elementary step CNH(ads) → NH(ads) + C(ads) on tetragonal MoSi2(112) with Si termination by harmonic transition-state theory on rev-vdW-DF2 (remark: this method missed its lab check on barriers; the surface itself rearranges; the barrier may be too low, as DFT didn't follow the whole path) -> log10 kb (s⁻¹ per site, unit coverages) at 300 °C 2.4
Ru2P [Pnma], r2SCAN structure, axes b < a < c by r²SCAN + SOC -> mean Fermi velocity vF 1.98 ×10⁵ m/s
the reaction MoF6* + SiH3* → MoF5* + SiH3F* on Mo(321) by harmonic transition-state theory on r²SCAN+rVV10//rev-vdW-DF2 (remark: the same calculation in rev-vdW-DF2 missed its lab check on barriers; only an estimate, as no saddle converged; a reactant or product has no intact minimum) -> log10 kb (s⁻¹ per site, unit coverages) at 300 °C -6.9
gaseous HfCl4(AsH3), name: (arsine)tetrachlorohafnium by ωB97M-V without VV10//ωB97X-D3(BJ) (remark: not checked against measurements) -> electronic contribution to the mean static polarizability 19.2 Å3
a single Pt adatom on Ni(111) by RPBE -> shortest distance to an Ni atom at the transition state of the lowest-barrier hop 2.39 angstrom, height h at the TS of the most favorable hop, above the top atom of the clean surface 1.91 angstrom, Bader charge at the saddle point for the most favorable hop -0.40 e, absolute value of the Hirshfeld-projected spin moment on the adatom, easiest-hop TS 0.41 Bohr magnetons
interstitial oxygen in amorphous indium zinc oxide (In:Zn = 1:3), at a site where it rests at charge 0 as a peroxide ion, with O bonded to Zn at 2.06 Å, Zn at 2.06 Å, In at 2.40 Å, and O bonded to Zn at 1.96 Å, Zn at 2.16 Å, Zn at 2.24 Å by DFT-r2SCAN (remark: a learned potential made the glass; not checked against measurements, and a related check on crystals missed; a single hole may be bound too weakly; one site in one model; a lower form of another sort isn't counted) -> charge-state transition level (-/0) under the CBM -0.29 eV, acceptor ionization energy (-/0) 1.30 eV
a-Si:H (10% H, H12Si108 cell), one H2 molecule, at one cell's bottleneck, in a ring of 12 Si atoms, centred 1.46 Å from the nearest atom of the undisturbed glass, closest contact H to H 1.70 Å by rev-vdW-DF2 on r²SCAN+rVV10 geometries (remark: not checked against measurements; a learned potential made the glass; for the intact gas, which may also react with the glass) -> percolation barrier for permeation through the glass, measured from the free gas 1.02 eV, diffusion activation energy ED (maximum along the most favourable pathway through the glass, measured from the most stable site) 1.03 eV
short-circuited Al(001)/KNbO3(001)/Al(001) capacitor with a tetragonal P4mm film, 17 cation planes thick, ending in NbO2, fcc Al strained to fit the film, abrupt single-domain model by HSE06 band edges on the r²SCAN+rVV10 line-up (remark: this method missed its lab check; sensitive to the k-mesh; carriers spilled into the film in r2SCAN+rVV10, so barriers and fields reflect a pinned band edge, not the interface) -> Φn (P pointing away from the interface) -0.13 eV, electron barrier Φe at the interface with positive bound polarization charge -0.11 eV, p-type SBH (polarization away from the interface) 3.04 eV, EF − EV at the interface that the polarisation points towards 3.02 eV
Ni(CH3CH(CH2)NC(CH3)NCH(CH3)CH3)* on Al/Ni-terminated NiAl(110) by rev-vdW-DF2 -> shortest bond from adsorbate Ni to surface Ni 2.27 angstrom, shortest Ni-Al distance (adsorbate Ni, surface Al) 2.35 angstrom, shortest C-Al distance (adsorbate C, surface Al) 2.11 angstrom, shortest C-Ni distance (adsorbate C, surface Ni) 2.25 angstrom, shortest N-Al distance (adsorbate N, surface Al) 1.95 angstrom, maximum C–C bond distance in the adsorbate 1.54 angstrom
reaction FeF2(CO)4(g) + e⁻ → FeF(CO)4(g) + F⁻(g) by PBE0-D3(BJ)//ωB97X-D3(BJ) (remark: not checked against measurements; the double hybrid and the other functionals disagree; a ground state's spin is unsure) -> thermochemical threshold at 0 K -0.13 eV
polar orthorhombic (Pca21) Hf0.5Zr0.5O2 with Y on 6.25% of the cation sites and compensating vacancies on 1.56% of the O sites, (111) film at +2% biaxial strain, one quasi-random Hf15Zr15Y2O63 cell, uniform polarization reversal through the tetragonal structure by r²SCAN+rVV10 (remark: this method missed its lab check; real films switch at far lower fields) -> intrinsic coercive field for forward switching, from the steepest slope of the energy path 7.5 MV/cm, Ec,int from the path's maximum slope, backward direction 6.8 MV/cm
monoclinic Ga2O3, averaged over directions by r²SCAN + Boltzmann transport (3- and 4-phonon and isotope scattering) (remark: not checked against measurements) -> κL at 200 K 32.0 W m⁻¹ K⁻¹, κL at 300 K 18.7 W m⁻¹ K⁻¹, κL at 400 K 13.4 W m⁻¹ K⁻¹, κL at 600 K 8.57 W m⁻¹ K⁻¹ [observed: thermal conductivity 21 W/(m K) (β)]